Simulation summary

| crystal | space group | functional | real part ε1 of the complex permittivity for 633 nm light | ε2 at 633 nm |
|---|---|---|---|---|
| InZrCu2 | Fm-3m | r2SCAN meta-GGA | 1.0 | 17 |
| BaNi3As2 | C2/m | r2SCAN meta-GGA | -0.20 | 12 |
| Zn5MgSc2 | Amm2 | r2SCAN meta-GGA | -6.4 | 16 |
| CuRhTe4 | P2/m | r2SCAN+rVV10 | 4.5 | 25 |